O2/Ru(10-15) with 1.8 acac nm⁻² preadsorbed, 1.69 nm² cell, acac: acetylacetonate by RPBE//rev-vdW-DF2 (remark: the same calculation in rev-vdW-DF2 missed its lab check on clean surfaces; an adsorbed state may be short-lived; only a state on top of the layer, and a chemisorbed one may have been missed; it may split as it lands) => adsorption energy (negative if bound) -0.06 eV
SiH3Cl/NbSi2(10-12) (Si termination, CH3 precoverage 7.8 nm⁻²), 1.53 nm² cell by RPBE//rev-vdW-DF2 (remark: the same calculation in rev-vdW-DF2 missed its lab check on clean surfaces; the surface itself rearranges; the layer rearranges into a higher form than its reference, and a lower one may exist; may include a further rebuilding of the surface) => adsorption energy (negative if bound) 0.66 eV
CH3 adsorbed on Al-terminated θ-CuAl2(001) precovered with 2.2 dmap per nm², 1.83 nm² cell, dmap: 1-dimethylamino-2-propoxide by r2SCAN+rVV10//rev-vdW-DF2 (remark: the same calculation in rev-vdW-DF2 missed its lab check on clean surfaces; the surface itself rearranges) => adsorption energy (negative if bound) -2.03 eV
SiMe3(NMe2) adsorbed on hydroxylated monoclinic ZrO2(001), with 7.5 bridging OH per nm², coverage 0.93 per nm², intact by r2SCAN+rVV10 (remark: not checked against measurements) => adsorption energy (negative if bound) -0.95 eV
AlH2F adsorbed on the ZrAl3(110) surface, D0₂₃ structure, Al-terminated by r2SCAN+rVV10//rev-vdW-DF2 (remark: the same calculation in rev-vdW-DF2 missed its lab check) => adsorption energy (negative if bound) -2.32 eV, formation energy (against Al(s), HF(g) and H2(g)) -2.65 eV
CH4 adsorbed on GaN(10-10) whose surface Ga and N atoms each bind a single F and a single H, respectively, coverage 1.01 per nm², intact by r2SCAN+rVV10 (remark: not checked against measurements) => adsorption energy (negative if bound) -0.24 eV
SiMe3Cl adsorbed on hydroxylated tetragonal SrTiO3(001), SrO-ended, with 3.3 OH that bridge two Sr and 3.3 lattice OH per nm², coverage 0.83 per nm², intact by RPBE-D3//r2SCAN+rVV10 (remark: not checked against measurements; the real surface's reconstruction is left out; the surface is metastable, as it has a lower form; at best metastable, as a reacted form is lower in r2SCAN+rVV10) => adsorption energy (negative if bound) -0.59 eV
AlI3 adsorbed on Al/Co-terminated CoAl(110) precovered with 14.3 Al per nm², 0.91 nm² cell by optB88-vdW//rev-vdW-DF2 (remark: the same calculation in rev-vdW-DF2 missed its lab check on clean surfaces) => adsorption energy (negative if bound) -2.79 eV
Si(OEt)4 adsorbed on bare Pd(111), coverage 0.95 per nm², intact by vdW-DF2 (remark: the same calculation in r2SCAN+rVV10 missed its lab check) => adsorption energy (negative if bound) -1.06 eV
ClF3 adsorbed on the hydroxylated (0001) surface of wurtzite ZnO with 5.6 bridging OH per nm², coverage 0.92 per nm², intact by rev-vdW-DF2//r2SCAN+rVV10 (remark: not checked against measurements; partly dissociated, with a bond stretched by over 18%; the slab has an unscreened polarization field; at best metastable, as a reacted form is lower in r2SCAN+rVV10; a bond of the surface opens) => adsorption energy (negative if bound) -1.95 eV
TiCl4 on Al-terminated Al3Ti(110) with 10.0 Cl atoms per nm² preadsorbed, 1.4 nm² cell by r2SCAN+rVV10//rev-vdW-DF2 (remark: the same calculation in rev-vdW-DF2 missed its lab check on clean surfaces; the surface itself rearranges; an adsorbed state may be short-lived; the layer has a lower arrangement that the search missed; may include a further rebuilding of the surface) => adsorption energy (negative if bound) -0.41 eV
acetic acid adsorbed on α-quartz SiO2(10-10) with 7.6 vicinal silanols per nm², coverage 0.76 per nm², intact by r2SCAN+rVV10 (remark: this method missed its lab check) => adsorption energy (negative if bound) -0.82 eV
nitrogen adatom on a clean silver (111) surface, coverage 0.87 per nm² by rev-vdW-DF2 (remark: the same calculation in r2SCAN+rVV10 missed its lab check) => adsorption energy (negative if bound) -2.31 eV, adsorption energy (against half a free N2 molecule) 2.85 eV
H2O2 adsorbed on amorphous Al2O3 with 7.2 F per nm², coverage 0.90 per nm², intact by HSE06-D3//r2SCAN+rVV10 (remark: not checked against measurements; one small patch, and a learned potential made the glass; the surface is metastable, as it has a lower form; a bond of the surface opens) => adsorption energy (negative if bound) -1.27 eV
cyclic C(CH2)CHCHCHCH adsorbed on the Rh(100) surface by rev-vdW-DF2 (remark: this method missed its lab check) => adsorption energy (negative if bound) -4.06 eV, formation energy (against CH4(g) and H2(g)) 3.78 eV
Cl adatom on Si-terminated tetragonal MoSi2(112) at an initial Br coverage of 6.5 nm⁻², 1.24 nm² cell by rev-vdW-DF2 (remark: this method missed its lab check on clean surfaces; the surface itself rearranges; the layer has a lower arrangement that the search missed) => adsorption energy (negative if bound) -3.17 eV, change in adsorption energy from the clean surface (positive if weaker) 0.61 eV
RhF6 adsorbed on the Si-terminated (011) surface of MnP-type RhSi (axes b < a < c) with 20.2 Rh per nm² adsorbed beforehand, 1.58 nm² cell by optB88-vdW//rev-vdW-DF2 (remark: the same calculation in rev-vdW-DF2 missed its lab check on clean surfaces; an adsorbed state may be short-lived) => adsorption energy (negative if bound) -5.78 eV
O2 on β-Si3N4(0001) with 6.0 Si-H and 6.0 NH per nm², coverage 0.67 per nm², intact by ωB97M-V//r2SCAN+rVV10 (remark: not checked against measurements; at best metastable, as a reacted form is lower in r2SCAN+rVV10; a bond of the surface opens) => adsorption energy (negative if bound) -1.93 eV
TiBr4 adsorbed on Al-terminated γ-TiAl(110) precovered with 6.6 C2H5 per nm², 1.37 nm² cell by optB88-vdW//rev-vdW-DF2 (remark: the same calculation in rev-vdW-DF2 missed its lab check on clean surfaces; the surface itself rearranges; the program warned about an electronic state; may include a further rebuilding of the surface) => adsorption energy (negative if bound) -0.79 eV
CF2 adsorbed on clean zinc-blende ZnS(110), coverage 0.82 per nm², intact by rev-vdW-DF2//r2SCAN+rVV10 (remark: the same calculation in r2SCAN+rVV10 missed its lab check; a bond of the surface opens) => adsorption energy (negative if bound) -0.90 eV
MoCl5 adsorbed on Mo(321) precovered with 16.2 B per nm², 1.11 nm² cell by rev-vdW-DF2 (remark: this method missed its lab check on clean surfaces; it may split as it lands; the search may have missed a lower arrangement of the layer) => adsorption energy (negative if bound) -4.24 eV
SiMe3Cl adsorbed on AlN(10-10), with one OH on each top Al and one H on each top N, coverage 1.08 per nm², intact by HSE06-D3//r2SCAN+rVV10 (remark: not checked against measurements; the surface is metastable, as it has a lower form) => adsorption energy (negative if bound) -0.54 eV
H2 adsorbed at the hydroxylated (111) facet of bixbyite-structured Y2O3 bearing 3.1 bridging OH groups per nm², coverage 0.52 per nm², intact by RPBE-D3//r2SCAN+rVV10 (remark: not checked against measurements) => adsorption energy (negative if bound) -0.12 eV
AlHCl2 on the (001) face of Al/Cu-terminated η2-CuAl in the b < c < a setting by rev-vdW-DF2 (remark: this method missed its lab check) => adsorption energy (negative if bound) -2.09 eV, formation energy (against Al(s), HCl(g) and H2(g)) -3.76 eV